Pb2Hg4Se3S3 (P1) by r2SCAN+rVV10 -> theoretical smallest direct gap 1.579 eV
HfLiNO (P-6m2) by HSE06 hybrid DFT -> theoretical smallest direct gap 3.094 eV
ZnCd3Se4 (P-43m) by r2SCANh -> theoretical smallest direct gap 1.745 eV
Sn2ZrO6 (P-31m), on the lattice of ZrGe2O6 by HSE06 hybrid DFT -> theoretical smallest direct gap 6.874 eV
Al2GaAs3 (P3m1), +2.4% biaxial strain in the (11-20) plane, other dimensions held by GW (G0W0@PBEsol) -> theoretical smallest direct gap 1.431 eV
Ca3GeO5 (P-43m) by BEEF-vdW -> theoretical smallest direct gap 2.702 eV
Sr2KAsO (P4/mmm) by rMS-RPBEl -> theoretical smallest direct gap 0.915 eV
AuLaTe2 (C2/m) by HSE06 hybrid DFT -> theoretical smallest direct gap 1.522 eV
RaAlInTe4 (I222) by HSE06 hybrid DFT -> theoretical smallest direct gap 2.240 eV
MgO (Fm-3m), +4.5% shear strain between [001] and [110] by B1WC -> theoretical smallest direct gap 6.084 eV [expt.: unstrained MgO (Fm-3m): band gap = 7.7 eV (direct, optical)]
CsLi2Cl3 (Immm), on the lattice of Li2TlCl3 by DFT (PBEsol) -> theoretical smallest direct gap 5.515 eV
In2ZnO4 (Imma), on the lattice of ZnGa2O4 by HSEsol -> theoretical smallest direct gap 2.706 eV
ZnMgSe2 (R3m), -3% biaxial strain in the (0001) plane by SOGGA11-X -> theoretical smallest direct gap 4.686 eV
Al2O3 (R3m), +1.5% biaxial strain in the (0001) plane by N12-SX -> theoretical smallest direct gap 6.285 eV [expt.: unstrained Al2O3 (α, R-3c): band gap = 8.8 eV (direct)]
RbMgSbI6 (P312), at 6 GPa by RS-DDH -> theoretical smallest direct gap 3.135 eV
Mo2WSTe3Se2 (Cm), +3% biaxial strain in the (001) plane by HSE06 hybrid DFT -> theoretical smallest direct gap 1.381 eV
GeClBr (C2/m), at 4 GPa by HSE06 hybrid DFT -> theoretical smallest direct gap 2.922 eV
PbBrI (P21/m), -1% biaxial strain in the (100) plane by HSE06 hybrid DFT -> theoretical smallest direct gap 3.196 eV
ZnNS3 (C2/m) by HSE06+D3(BJ) (remark: doubtful) -> theoretical smallest direct gap 0.968 eV
Hg3CdTe4 (I-42m), +4.5% shear strain between [001] and [110] by HSE06 hybrid DFT -> theoretical smallest direct gap 0.241 eV
LaYMo2N6 (Pm), +2.4% uniaxial strain along [001] by SCAN -> theoretical smallest direct gap 1.467 eV
GaIrS (Pmn21) by DD-r2SCANH -> theoretical smallest direct gap 1.379 eV
InNaLi2Cl6 (R3) by evGW@r2SCAN -> theoretical smallest direct gap 7.384 eV
Sc2YLi3S3Te3 (P31m), +1.6% biaxial strain in the (10-10) plane by HISS -> theoretical smallest direct gap 2.806 eV, energy relative to the unstrained cell 3.473 meV/atom, mean in-plane stress, positive in tension 1.387 GPa